Q: What does DFT-PBEsol give for a phosphorus atom occupying a bismuth lattice site in Bi₂Au₃Rb₂Fr (space group R-3m, no. 166) (substitution level 1/8)?
A: The substitution energy is -0.51 eV.

Q: What does HSE03 give for the (110) surface plane of NbZr₂HfN₄ (space group P4/mmm, no. 123) (film 6.7 angstroms in thickness)?
A: The work function is 2.16 eV.

Task: estimate the vdW-DF-cx result for the (100) surface of Ru3CoAl4 (space group I4/mmm) (4.2 Å film).
Answer: work function 4.57 eV

Task: estimate the DFT (LDA) result for a tin atom occupying an antimony lattice site in a sheet of Cu₂Sb₂S₅ (substitution level 1/8) (remark: doubtful: it includes the strain energy of another functional's geometry).
Answer: substitution energy -0.02 eV

Q: What does r²SCAN+rVV10+SOC give for Sc₃Y₅ (space group P4mm, no. 99)?
A: The density of states within about 0.4 eV of the Fermi level is 1.718 states/eV per atom.

Task: estimate the r²SCAN+rVV10 result for the (11-20) surface of RbLi2YCl6 (space group R-3) (9.7 Å film).
Answer: electron affinity 2.55 eV

Q: What does HSE12 give for the (100) surface plane of BiIn₃Se (space group P2₁/m, no. 11) (film 6.5 angstroms in thickness)?
A: The work function is 4.25 eV.

Task: estimate the HISS result for MgY3Ir2RhZn2 (space group Amm2).
Answer: density of states within about 0.4 eV of the Fermi level 0.399 states/eV per atom

Task: estimate the r²SCAN+SOC result for Ag substituting for Ru (site 1 of 9) in Ru9Ir7 (space group P3m1) (11.1% Ag).
Answer: density of states within about 0.4 eV of the Fermi level 0.913 states/eV per atom

Q: What does PET-OMat-S (machine-learned potential) give for Al₂CuNi₃ (space group P4/mmm, no. 123)?
A: The lowest optical phonon at the zone centre (negative if imaginary) is 143.1 cm⁻¹.

Task: estimate the r²SCAN+D3(BJ) result for a silicon atom occupying a nitrogen lattice site in TaNaN₂ (space group I-42d, no. 122) (substitution level 1/16).
Answer: substitution energy 5.02 eV

Q: What does r²SCAN+rVV10+SOC give for a neutral V vacancy (next to 2 S, 2 Se and 8 V) in V5Se2S2 (space group C2/m) (27-atom cell)?
A: The density of states within about 0.4 eV of the Fermi level is 0.711 states/eV per atom.